Calculated properties

cubic (zinc blende) Al0.67Sc0.33N with 12.5 cation% substitutional Ca and compensating N vacancies (4.17% of N sites), stress-free, Al26Sc16Ca6N46 SQS supercell, one configuration / r²SCAN+rVV10 / mean Bader charge on Al atoms 2.46 e / mean Bader charge on Sc atoms 1.86 e / mean Bader charge on Ca atoms 1.42 e / mean Bader charge on N atoms -2.22 e
non-crystalline In-Ga oxide of metal composition In:Ga = 3:1, In atom (bonded to 6 O; 3.73 Å from the defect) at an O vacancy holding one H (charge +1; as H on metal; the missing O was bonded to 3 In; nearest metals In at 2.0 Å, In at 2.1 Å, In at 2.2 Å, In at 3.7 Å and In at 3.7 Å) / r2SCAN (remark: such values missed their lab check, which had only other elements; a learned potential made the glass) / ¹¹⁵In quadrupolar coupling constant C_Q 177 MHz / quadrupolar asymmetry 0.61
CCl4 on unpassivated, bare Cu(111), 1.14 intact molecules per nm² / r²SCAN+rVV10 (remark: at best metastable, as a reacted form is lower in r2SCAN+rVV10) / surface distortion energy 0.03 eV / deformation energy of the adsorbate 0.02 eV / interaction energy of adsorbate and substrate frozen in their adsorbed geometries -0.61 eV / nonlocal vdW term of the adsorption energy -0.46 eV / change in zero-point energy upon adsorption -0.01 eV / highest harmonic vibrational frequency of the adsorbate 743 cm^-1
outward diffusion of H at the Ni-terminated δ-Ni2Si(100) surface, axes b < a < c, 1.9 H atoms/nm², from its most stable site 2.15 to 4.3 Å deep to that up to 2.15 Å deep, no tunneling / RPBE + harmonic transition-state theory on rescaled rev-vdW-DF2 geometries and vibrations (remark: not checked against measurements) / log₁₀ rate constant (s⁻¹) at 200 °C 9.4 / log₁₀ rate constant (s⁻¹) at 300 °C 10.0 / log₁₀ rate constant (s⁻¹) at 400 °C 10.5
H-covered Si(110), neutral Sb atom on Si's site, 1.25 nm² cell / HSE06-D3(BJ)//r²SCAN+rVV10 (remark: its electronic state is in doubt; its k-points omit Γ, so the gap may be too wide) / calculated gap of the thin slab with its surface states (with Sb in the third atomic layer) 0.13 eV / highest occupied level of the slab (with Sb in the third atomic layer, relative to vacuum) -3.43 eV / lowest unoccupied level of the slab (with Sb in the third atomic layer, relative to vacuum) -3.30 eV / calculated gap of the thin slab with its surface states (with Sb in the fourth atomic layer) 0.13 eV / highest occupied level of the slab (with Sb in the fourth atomic layer, relative to vacuum) -3.50 eV / lowest unoccupied level of the slab (with Sb in the fourth atomic layer, relative to vacuum) -3.37 eV
a Ga dangling bond (backed by three As) with added H near the interface of HfO2 on GaAs(110), 0.9 Å into the GaAs from interface 1, the upper (110) face of GaAs against HfO2 / HISS (remark: one site in one model; shallow levels aren't counted; a lower structure may be missing) / stable charge state q at E_F = E_V (GaAs) 0.00 e / stable charge state at the CBM of GaAs -2 e
gas-phase reaction TaCl4(OPh) → TaCl4 + OPh / PBE0-D3(BJ) (remark: not checked against measurements) / BDE_298 304.5 kJ mol⁻¹ / molar reaction entropy Δ_rS_m at 298 K and 1 bar 182 J/(mol K)
Ba-alloyed SrTiO3 perovskite with 3 Ba on the Sr sublattice per 4 formula units, lowest arrangement found, (001) film clamped to the lattice of SrRuO3, space group P4mm, pseudocubic axes a ≤ b / PBEsol (remark: the same calculation in r2SCAN+rVV10 missed its lab check; for one orientation of the dopants; the cell is polar, so this may be a frozen ferroelectric's response; r2SCAN+rVV10 missed a lab check of how strain shifts anatase's soft mode; omits the quantum motion that keeps real SrTiO3 non-polar) / soft-mode frequency ω_s in the a direction 92 cm^-1 / frequency of the b-polarised soft phonon 92 cm^-1 / polar soft-mode frequency ω_SM along c 162 cm^-1 / ratio of the soft-mode dielectric strength to the ionic permittivity along a 0.45 / soft-mode fraction of the ionic dielectric constant along b 0.45 / Δε_soft/ε_ion along c 0.34
rutile TiO2 with 2 Ti replaced by Al and 1 oxygen vacancy in a supercell of 8 formula units, (110) epilayer, +2% biaxial strain, most stable atomic arrangement identified, sp. gr. Cm / PBEsol (remark: not checked against measurements) / minimum Γ-point optical phonon wavenumber (23-atom cell, without LO/TO splitting) 35 cm^-1 / Gamma-point frequency of the top optical branch (23-atom cell, nonanalytic term omitted) 845 cm^-1
oxygen vacancy in TiN(001)/a-HfO2/TiN(001) stack with 5.2 extra O atoms per nm², amorphous HfO2 region, 7.8 Å away from the last atomic plane of the electrode at interface 1, bonded to 4×Hf, 8.6×10¹³ cm⁻² / HSE06 (remark: one site in one model; the defect moves or rebonds away from this site; includes another atom's leaving its site; includes a wider rearrangement of the stack; a lone defect's would differ; not checked against measurements) / defect formation energy at the electrode Fermi level, referenced to O2 molecules 1.92 eV / E_scav of this O onto an interior N site of the electrode, that N pushed towards or into the interface (negative = favourable) 2.59 eV / relocation energy of oxygen from this site to the nearest interface (negative if favorable) 0.37 eV
CF3* dissociation to CF2* + F* at the (111) surface of rhodium / rev-vdW-DF2 (remark: not checked against measurements) / energy change of the surface reaction, each species adsorbed on its own -0.09 eV
[Ni(CHO2)(H2O)5]⁺ cation in water, octahedral, triplet, ligand bound by 1 carboxyl O; ligand, in any protonation state: formate / B3LYP-D4/C-PCM with no outer waters / O–H bond length for the most positively charged H 0.971 angstrom / zero-point energy correction 386.8 kJ mol⁻¹ / Ni coordination number 6